{"formula": "CoAl7", "sg": "P2/m, No. 10", "xc": "SevenNet-l3i5 (machine-learned potential)", "Hill shear modulus [GPa]": 26.42, "isotropic Young's modulus in the Voigt–Reuss–Hill (VRH) scheme [GPa]": 71.82, "ν_VRH": 0.359}
{"formula": "BaSrGeS4", "sg": "P21/m", "xc": "DFT-r2SCAN", "formation energy per atom [eV atom⁻¹]": -1.71}
{"formula": "AlNbO4", "sg": "I41md, No. 109", "case": "(110) slab, 9.1 Å film", "xc": "DFT (LDA)", "electron affinity χ [eV]": 5.52}
{"formula": "ScSCl", "sg": "Pmmn", "case": "sheet, 1 layer", "xc": "TPSS", "ionization potential (IP) [eV]": 6.77}
{"formula": "Ag8Cu", "case": "(001)-oriented film, about 11 Å thick ({311} on the underlying cubic axes)", "xc": "DFT-r2SCAN", "density of electronic states g(E) within roughly 0.2 eV on either side of the Fermi level [states/eV per atom]": 0.281}
{"formula": "Ba2InTe4", "sg": "P21/m", "case": "neutral In vacancy, 28-atom cell, from the pure elements", "xc": "BEEF-vdW", "remark": "doubtful: it includes the strain energy of another functional's geometry", "energy of formation [eV]": 2.49}
{"formula": "NbVB", "sg": "I4/mmm, No. 139", "case": "(100) slab, 6.6 Å film", "xc": "optB88-vdW", "remark": "doubtful: it includes the strain energy of another functional's geometry", "surface formation energy [J/m2]": 3.39}
{"formula": "Co3AlSi5", "sg": "P-1, No. 2", "xc": "vdW-DF3-opt1", "density of electronic states g(E) within roughly 0.4 eV on either side of the Fermi level [states/eV per atom]": 0.475}
{"formula": "InMnF3", "sg": "C2/m", "case": "(100) surface, 21.6 Å film", "xc": "DFT-r2SCAN", "remark": "not the ground state", "surface formation energy [J/m2]": 0.24}
{"formula": "MgTeMoO6", "case": "Ta_Mo in a sheet, 1 in 4", "xc": "DFT-PBEsol", "remark": "doubtful: the cell isn't fully relaxed", "net spin magnetisation per cell [μB]": 0.997, "maximum local spin moment [μB]": 0.212}
{"formula": "BiSb3Te6", "sg": "Imm2", "case": "(100) surface, 4.3 Å film", "xc": "DFT-r2SCAN", "⟨d_NN⟩ [Å]": 2.799, "film thickness measured between the outermost atomic centers [Å]": 4.465, "separation of the closest pair of atoms [Å]": 2.715}
{"formula": "Ag5Se", "sg": "P-62m, No. 189", "case": "(10-10) slab, 8.7 Å film", "xc": "AM05", "remark": "doubtful", "work function [eV]": 4.17}
{"formula": "GaI2", "sg": "C2/m, No. 12", "case": "neutral Cu_i, 24-atom cell", "xc": "rVV10", "calculated largest E_g near the Fermi energy [eV]": 0.473, "calculated energy gap between occupied and unoccupied states [eV]": 0.000}
{"formula": "TiSn2TaS8", "sg": "P2/m, No. 10", "case": "nanosheet, 2 layers", "xc": "r2SCAN+D3(BJ)", "remark": "doubtful", "work function [eV]": 5.80}
{"formula": "KICl2", "sg": "R-3m", "case": "Te substituting for I, 1 in 7", "xc": "SevenNet-0 (machine-learned potential)", "energy of substitution [eV]": 0.46}
{"formula": "In8Te2Se3S3", "case": "neutral In_Se (site 2 of 3) in a sheet, 32-atom cell", "xc": "DFT-r2SCAN", "remark": "doubtful", "work function [eV]": 4.48}